TiSi<sub>2</sub> (titanium disilicide) [Fddd], C hopping between interstitial positions, with a the shortest axis and c the longest / PBEsol on rescaled r2SCAN geometries (remark: not checked against measurements) / E<sub>m</sub> along [100] (no ZPE): 1.05 eV / migration energy E<sub>m</sub> along [100] including r2SCAN ZPE: 1.03 eV